Calculated properties

HSE06 predicts that the (010) surface of TiTa2Se4 (C2/m) (8.5 Å film) has a net moment of 0.23 μB per atom.
r²SCAN gives monoclinic CoNi3Cu6 (C2) a theoretical band gap of 0.00 eV.
PBEsol predicts that Ag_{Fe} in L12 Fe3Pt (Pm-3m) (1 of 24 replaced) (remark: doubtful) has a net spin moment of the cell of 62.38 μB.
r²SCAN predicts that Hf3ZrNi4Ga2BiSb (C2) has a theoretical band gap of 0.54 eV.